| compound | space group | case | functional | remark | result |
|---|---|---|---|---|---|
| Ta5NbW3Ru3 | Pm | neutral tantalum antisite on the ruthenium site (Ta_Ru) (site 3 of 3), 24-atom cell | r²SCAN | - | average displacement of first-nearest-neighbor atoms away from the defect site 0.016 Å; largest atomic shift in the host crystal 0.034 Å |
| Ag2ZnSnS2Te2 | Fmm2 | neutral vacancy on the silver sublattice (V_Ag), 32-atom cell | r²SCAN | - | average displacement of first-nearest-neighbor atoms away from the defect site -0.146 Å; largest atomic shift in the host crystal 0.223 Å |
| Ca2RuAgO6 | R3 | neutral vacancy on the ruthenium sublattice (V_Ru), 40-atom cell | r²SCAN | - | average displacement of first-nearest-neighbor atoms away from the defect site 0.119 Å; largest atomic shift in the host crystal 1.113 Å |
| MgMnAu14 | P4/mmm | neutral Mg-on-Au antisite (site 2 of 5), 32-atom cell | r²SCAN | - | average displacement of first-nearest-neighbor atoms away from the defect site -0.029 Å; largest atomic shift in the host crystal 0.029 Å |
| LaScAl4 | C2/m | neutral Sc-on-La antisite, 36-atom cell | r²SCAN | - | average displacement of first-nearest-neighbor atoms away from the defect site -0.065 Å; largest atomic shift in the host crystal 0.082 Å |
| Tl2PbHfSe4 | C2/c | neutral Pb vacancy, 32-atom cell | r²SCAN | - | average displacement of first-nearest-neighbor atoms away from the defect site -0.002 Å; largest atomic shift in the host crystal 0.301 Å |
| RuRh7 | Fm-3m | neutral ruthenium antisite on the rhodium site (Ru_Rh) (next to 12 Rh), 32-atom cell | r²SCAN | - | average displacement of first-nearest-neighbor atoms away from the defect site -0.013 Å; largest atomic shift in the host crystal 0.013 Å |
| Ti6Cu5Al | P4mm | neutral Cu vacancy (site 1 of 5), 48-atom cell | r²SCAN | doubtful: the result may have an error that comes from the set-up or the analysis | average displacement of first-nearest-neighbor atoms away from the defect site -0.052 Å |